Simulation summary

Q: What does DFT (r2SCAN) give for tetragonal MoSn4 in I-42m, no. 121?
A: The electronic DOS in a window of about ±0.4 eV centered on the Fermi energy is 0.549 states/eV per atom.

Task: estimate the N12-SX result for rhombohedral Pb3SnMgTe5 in R3m, no. 160 (uniaxial [11-20] strain of -2%).
Answer: computed band gap 0.8 eV

Task: estimate the DFT-PBEsol result for VCu2 in Immm.
Answer: mass per unit volume 8.347 g/cm^3, mean nearest-neighbour distance 2.441 Å, unit-cell edge length a 2.441 Å, b 3.852 Å, lattice parameter c 7.532 Å and average of the 12 shortest interatomic distances from the Cu site 2.560 Å

Task: estimate the r²SCAN+rVV10 result for cubic Sr2ZrRuO6 in Fm-3m, no. 225.
Answer: formation energy per atom -2.9 eV/atom